When the cyclo[C(CCH3)CHCH(O)CHCH] surface species on ruthenium (10-11) is calculated with rev-vdW-DF2 (remark: this method missed its lab check), the formation energy relative to CH4(g), H2O(g) and H2(g) is 5.27 eV.

When fluorine interstitial (F_i) in amorphous Ga-Zn oxide with Ga:Zn = 2:1 (at a site where it rests at charge -1 as a fluoride ion, with F bonded to Ga at 1.99 Å, Zn at 2.07 Å, Zn at 2.40 Å, Fermi level at the conduction band minimum, against ½F2) is calculated with DD-PBE0 (remark: a learned potential made the glass; not checked against measurements; one site in one model), the defect formation energy, q = -1 is -4.21 eV.

When Mo(110) with adsorbed Mo(OH)F4 is calculated with optB88-vdW//rev-vdW-DF2 (remark: the same calculation in rev-vdW-DF2 missed its lab check), the formation energy w.r.t. Mo(s) + HF(g) + H2O(g) + H2(g) is -5.32 eV.

When chlorine incorporated in place of oxygen in an amorphous oxide of In, Ga and Zn in the atomic ratio 1:4:1 (at an O site originally bonded to Ga at 1.88 Å, Ga at 1.89 Å, Ga at 2.00 Å, Fermi level at the conduction band minimum, against ½Cl2 and ½O2) is calculated with DD-PBE0 (remark: a learned potential made the glass; not checked against measurements; one site in one model; may include the glass's own relaxation; includes a lasting rearrangement of the glass), the defect formation energy, q = +1 is 3.20 eV.

When adsorbed cyclo[C(CH3)(SiCl)CHCHCHCH] on the Si-terminated PtSi(011) surface (axes b < a < c) is calculated with r2SCAN+rVV10//rev-vdW-DF2 (remark: the same calculation in rev-vdW-DF2 missed its lab check; the surface itself rearranges), the E_f (vs. CH4(g), SiH4(g), HCl(g), H2(g)) is 4.37 eV.

When Cu(111) with adsorbed CHCHCHCCHO is calculated with optB88-vdW//rev-vdW-DF2 (remark: the same calculation in rev-vdW-DF2 missed its lab check), the formation energy relative to CH4(g), H2O(g) and H2(g) is 7.25 eV.

When Ti(HBr)NBr2 adsorbed on N/Ti-terminated TiN(100) is calculated with RPBE//rev-vdW-DF2 (remark: the same calculation in rev-vdW-DF2 missed its lab check; a bond is so stretched that an adsorbate may be little more than its pieces; some starts fell apart, so it may be short-lived), the formation energy w.r.t. Ti(s) + HBr(g) + NH3(g) + H2(g) is -3.42 eV.

When SiClI adsorbed on Ru/Si-terminated CsCl-type RuSi(110) is calculated with rev-vdW-DF2 (remark: this method missed its lab check), the E_f (vs. HCl(g), SiH4(g), HI(g), H2(g)) is -2.76 eV.